We ran r2SCAN+rVV10 on a Zn substitutional on In in Mg$_{2}$In$_{3}$GaO$_{8}$ (space group R$\bar{3}$m, No. 166) (1 in 12) and found that its total spin moment per cell is 1 μB and its maximum site-projected spin moment is 0.126 μB.
We ran GGA-PBEsol on neutral Xe in an interstitial position in CsGdZnTe$_{3}$ (space group Cmcm, No. 63) (36-atom cell) and found that its total spin moment per cell is 42 μB and its maximum site-projected spin moment is 6.935 μB.
When a Ga substitutional on Ge in CuInGeO$_{4}$ (space group Cc, No. 9) (1 in 4) is calculated with r²SCAN, the total spin moment per cell is 1 μB and the maximum site-projected spin moment is 0.308 μB.
When V substituting for Ti in MgTi2O5 (space group C2/c) (1 in 12) is calculated with GGA-PBEsol, the total spin moment per cell is 1 μB and the maximum site-projected spin moment is 0.692 μB.